We ran HSE06-D3(BJ)//r2SCAN+rVV10 on the etch step (*O)2SiF2 + H2O(g) + H2O(g) → (*O)SiF2(OH) + *OH + H2O(g) (H2O breaking the Si-O back bond, with a second H2O as the proton's relay) on α-quartz SiO₂(0001) with a silanol number of 9.7 OH/nm² (all geminal) (1.44 nm² supercell) and found that its calculated thin-slab energy gap before the reaction step, taking surface states into account is 7.41 eV, its highest occupied orbital energy of the initial slab on the absolute vacuum scale is -9.11 eV, its LUMO level of the slab before the etch step (E_vac = 0) is -1.70 eV, its calculated gap between the highest occupied and lowest unoccupied levels of the thin slab at the TS, including surface states is 7.33 eV, its calculated thin-slab band gap including surface states after the reaction step and removal of any gaseous product is 7.46 eV and its top of the slab's occupied states relative to vacuum at the end of the step, with any evolved gas removed is -9.12 eV.